First-principles data

Task: estimate the PBEsol + Boltzmann transport with a constant mean free path result for YPtGe$_{2}$ (space group Immm) (structure optimized with r2SCAN, axes chosen so that c > b > a) (remark: not checked against measurements).
Answer: transverse ordinary magnetoresistance Δρ/ρ$_{0}$ (three-axis mean, B × mean free path = 100 T·nm) 3.4 %, transverse ordinary magnetoresistance Δρ/ρ$_{0}$ (three-axis mean, B × mean free path = 1000 T·nm) 75 %, orbital LMR at B × MFP = 100 T nm (mean of three axes) 1.7 % and orbital LMR at B × MFP = 1000 T nm (mean of three axes) 28 %